Computed values

BaInSb (Cm) by r2SCAN+rVV10 -> average Bader charge of Ba 1.25 e, average Bader charge of In -0.05 e, average Bader charge of Sb -1.20 e
gruzdevite (Cu6Hg3Sb4S12) by r2SCAN -> K_0 58 GPa
Y3RhPt2Zn3 (P-62m, No. 189) by r2SCAN -> spectral extent of optical hyperbolicity 0.00 eV, mean imaginary part of the interband dielectric function from 800 to 2500 nm 44
YFeRuGe2 (I-4m2) by r2SCAN -> N(E_F) 0.49 per eV per atom